First-principles data

* Y3PdCd3Ge2 [P-62m, No. 189]: DFT (r2SCAN) number of electrons in occupied 4d states per Y atom 2.2, occupied Y 4d band centre relative to E_F -2.25 eV, number of electrons in occupied 4d states per Pd atom 9.4, occupied Pd 4d band centre relative to E_F -3.10 eV, number of electrons in occupied 4d states per Cd atom 9.9, occupied Cd 4d band centre relative to E_F -9.15 eV